Crystal; Symmetry; Case; Theory; Result
Sc₂ZnSnO₆; R3; +1% uniaxial strain parallel to [0001]; rigid-ion Morse (force field); "strain energy 0.766 meV atom⁻¹; applied uniaxial stress (σ > 0 for tension) 2.136 GPa"
Cs₂HgClBr₃; Immm; under biaxial strain of +1% in the (100) plane, other dimensions fixed; r²SCAN+rVV10+SOC; "strain energy 1.048 meV atom⁻¹; average of the two in-plane principal stresses (tension taken as positive) 0.435 GPa"